Task: estimate the HSE06 (CP2K, on relaxed structures) result for H hopping along Si⁰-Si²⁺-O at a thick Si(001)/SiO2 interface, model G (entry 29: Si-Si 2.33 Å, Si-O-Si 138°).
Answer: formation energy referenced to the atom in crystalline Si 0.03 eV

Task: estimate the HSE06 (VASP, on a learned potential's structure, cutoff ev: 700, fock grid: Normal) result for oxygen migration along the O–Si⁴⁺–O path in a-SiO2 (model D, site 40, Si–O–Si angles 123° and 128°).
Answer: formation energy referenced to the atom in crystalline Si 3.75 eV

Task: estimate the HSE06 hybrid DFT result for Si hopping along O-Si⁴⁺-O at a rough Si(001)/SiO2 interface (around 8: Si-O-Si 128° and 133°).
Answer: formation energy referenced to the atom in crystalline Si 2.67 eV

Q: What does HSE06 (VASP, on relaxed structures, cutoff ev: 600, fock grid: Normal) give for the As jump between two O neighbors of Si⁴⁺ in Si(111)/SiO2 interface model A (site 8, Si-O-Si bond angles of 131° and 117°)?
A: The formation energy referenced to the atom in crystalline Si is 3.77 eV.

Q: What does HSE06 hybrid DFT give for Si diffusion via Si⁰-C-O (C on the Si⁺ site) in SiO2/Si(110) interface model G (entry 55, d(Si-Si) = 2.34 Å, ∠Si-O-Si = 150°) at strain ε = +1.0%?
A: The formation energy referenced to the atom in crystalline Si is 2.73 eV and the reaction energy ΔE for the diffusion step is -2.45 eV.

Task: estimate the r²SCAN (VASP, on a learned potential's structure, cutoff ev: 700) result for the P jump via Si3+–O–Si4+ in Si(110)–SiO2 interface model C (crossing site 5, ∠Si–O–Si = 132°).
Answer: formation energy referenced to the atom in crystalline Si 2.49 eV

Q: What does r²SCAN (VASP, relaxed, arrangements: 3) give for the O-Sn-O migration pathway of Ge at the Si(110)–SiO2 boundary with Sn in place of Si⁴⁺ and +2.0% applied strain (structural model D, 129° and 152° Si-O-Si angles around site 16)?
A: The formation energy referenced to the atom in crystalline Si is 1.16 eV.

Task: estimate the HSE06 hybrid DFT result for Sb hopping along Si⁰-Si³⁺-O at a Si(111)/SiO2 interface, model B (entry 13: Si-Si 2.38 Å, Si-O-Si 130°).
Answer: formation energy referenced to the atom in crystalline Si 1.32 eV, reaction energy ΔE for the diffusion step 3.71 eV and E_mig 4.80 eV